Calculated properties

compound & system & theory & remark & ΔSBH for electrons (doped − undoped) [eV] \\
\hline
In in place of Ga at the interface of ErAs(001) on GaAs(001), ending in As & 0.78×10¹⁴ per cm² & DFT (r2SCAN) & the Fermi level reaches a band edge; an idealized interface; this method failed its lab check on Si and Ge & 0.00 \\
Ge in place of Si at the interface of TiSi(001) on Si(111) & 1.95×10¹⁴ per cm² & DFT (r2SCAN) & an idealized interface; this method failed its lab check & -0.01 \\
B in place of Si at the interface of C49-TiSi2(010) on Si(001) & 1.69×10¹⁴ per cm² & hybrid DFT (HSE06) & another sort of site lies lower; an idealized interface; the same calculation in r2SCAN failed its lab check & 0.42 \\
substitutional Pt on the Ti site at the TiN(111)/4H-SiC(0001) interface & 3.05×10¹⁴/cm² & hybrid DFT (HSE06) & a lone dopant may differ; an idealized interface; the same calculation in r2SCAN failed its lab check on Si and Ge & -0.51 \\
F as an interstitial at the interface of NiGe(101) on Ge(111) & 0.9×10¹⁴ per cm² & DFT (r2SCAN) & another sort of site lies lower; the Fermi level reaches a band edge; an idealized interface; this method failed its lab check & 0.08 \\
interfacial O interstitial, WSi$_{2}$(110) on Si(111) & 1.95×10¹⁴/cm² & hybrid DFT (HSE06) & another sort of site lies lower; an idealized interface; the same calculation in r2SCAN failed its lab check & -0.26 \\
F as an interstitial at the interface of Mo(110) on 4H-SiC(0001) & 0.61×10¹⁴ per cm² & DFT (r2SCAN) & another sort of site lies lower; an idealized interface; this method failed its lab check on Si and Ge & -0.05 \\
(212)-oriented NiGe contact on (001)-oriented germanium, with sulfur substituted for germanium at the interface & 1.55×10¹⁴/cm² & hybrid DFT (HSE06) & a nearly equal site gives another shift; a coarse k-mesh; an idealized interface; the same calculation in r2SCAN failed its lab check & -0.25 \\
As in place of Ge at the interface of NiGe(212) on Ge(001) & 0.78×10¹⁴ per cm² & DFT (r2SCAN) & the Fermi level reaches a band edge; an idealized interface; this method failed its lab check & -0.05 \\
Sc impurity at the Ti site of the Ti$_{5}$Si$_{3}$(10-11)/Si(001) heterointerface & 0.56×10¹⁴/cm² & DFT (r2SCAN) & an idealized interface; this method failed its lab check & -0.01 \\
interfacial antimony impurity on silicon lattice sites, NiSi$_{2}$(001) on Si(001) & 0.84×10¹⁴/cm² & DFT (r2SCAN) & the Fermi level reaches a band edge; an idealized interface; this method failed its lab check & -0.23 \\
As_Si substitutional defect at the interface between Ag(111) and Si(111) & 1.95×10¹⁴/cm² & hybrid DFT (HSE06) & an idealized interface; the same calculation in r2SCAN failed its lab check & -0.19 \\
(010)-oriented TiSi contact on (110)-oriented silicon, with arsenic substituted for silicon at the interface & 1.59×10¹⁴/cm² & DFT (r2SCAN) & an idealized interface; this method failed its lab check & 0.02 \\
Mg-for-Ga substitution at the HfN(111)/GaN(0001) interface & 2.85×10¹⁴/cm² & DFT (r2SCAN) & another sort of site lies lower; a lone dopant may differ; an idealized interface; this method failed its lab check on Si and Ge & 1.14 \\
O_N at the Pd(001)/GaN(0001) interface & 1.42×10¹⁴/cm² & DFT (r2SCAN) & a lone dopant may differ; an idealized interface; this method failed its lab check on Si and Ge & -0.13 \\
interfacial Te_Si in the C49-TiSi$_{2}$(021)/Si(110) contact & 1.19×10¹⁴/cm² & DFT (r2SCAN) & an idealized interface; this method failed its lab check & -0.25 \\